We ran DFT-PBEsol on Ca₃Ta₂O₈ (C2/m, no. 12) (cell parameters taken from Ca₃V₂O₈) (remark: without LO-TO splitting) and found that its highest Γ-point phonon frequency is 963 cm^-1.

When LuPtSi (Pnma, no. 62) (cell parameters taken from HfPtSi) is calculated with DFT-PBEsol, the ⟨d_NN⟩ is 2.543 Å and the mean distance d_avg of the 15 nearest atoms from the Lu site is 3.021 Å.

We ran PET-OMat-S (machine-learned potential) on SrNiCu₂ (R3m, no. 160) and found that its volume per atom is 19.4 Å³/atom.

When ZnSnBi₂ (I-42d, no. 122) ([001] axis strained uniaxially by -0.75%) is calculated with DFT-HSE06, the E(ε) − E(0) is 0.222 meV atom⁻¹ and the tension-positive uniaxial stress is -0.275 GPa.

We ran DFT (LDA) on Ca₂HfZrN₄ (P2/m, no. 10) and found that its volume per atom is 12.6 Å³/atom.

When In2AlBAs4 (Amm2) is calculated with DFT-HSE06, the lowest zone-centre optic mode frequency (negative when imaginary) is 48.96 cm^-1.

We ran DFT-PBEsol on LaPt2In2B (P4/mmm) and found that its bulk elastic modulus is 127 GPa.

When CuSnBiTe (R3m, no. 160) is calculated with PET-MAD-S 1.6 (machine-learned potential), the Hill-averaged shear modulus G_H is 16.28 GPa, the isotropic Young's modulus in the Voigt–Reuss–Hill (VRH) scheme is 43.12 GPa, the stiffness matrix element C11 is 71.17 GPa, the stiffness matrix element C12 is 28.93 GPa, the stiffness matrix element C13 is 24.75 GPa and the stiffness matrix element C33 is 69.95 GPa.